## C40 chromium disilicide [P6$_2$22, no. 180], (0001)-plane biaxial strain: +1.5%
LC-ωPBE results
calculated minimum direct band gap: 6.100 eV
expt.: unstrained CrSi2 (P6222): smallest direct gap = 0.67 eV (optical absorption)

## Hf$_2$Zr$_2$Se$_7$Te [Pm, no. 6], -0.75% [100] uniaxial strain
HSE06+D3 results
calculated minimum direct band gap: 0.507 eV
strain energy E$_s$: 0.516 meV atom⁻¹
uniaxial stress (tension positive): -0.799 GPa

## SrGeH$_6$ [R$\bar{3}$m, no. 166]
SCAN results
calculated minimum direct band gap: 2.227 eV

## Pt$_3$NiS$_8$ [R$\bar{3}$m, no. 166], (10$\bar{1}$0) plane strained biaxially by +2.4%, remaining dimensions unchanged
HSE06+D3 results
calculated minimum direct band gap: 1.163 eV
strain energy E$_s$: 7.348 meV atom⁻¹
mean in-plane stress σ$_∥$ (positive = tensile): 2.556 GPa

## B$_2$PAs [R3m, no. 160], (10$\bar{1}$0)-plane biaxial strain: +2.4%
DD-PBE0 results
calculated minimum direct band gap: 3.140 eV

## AgGaTe2 [I-42d], +1% biaxial strain in the (001) plane
r²SCAN results
calculated minimum direct band gap: 0.696 eV
expt.: unstrained AgGaTe2 (chalcopyrite, I-42d): band gap = 1.32 eV (direct)

## C$_3$H$_6$N$_2$S [P2$_1$/c, no. 14], under an applied pressure of 1 GPa
HISS results
remark: doubtful: the cells may differ in a second way, such as a distortion that only some of them made, so their differences needn't come from the stated change
calculated minimum direct band gap: 5.387 eV

## In$_2$CS [P$\bar{4}$m2, no. 115]
AM05 results
calculated minimum direct band gap: 0.585 eV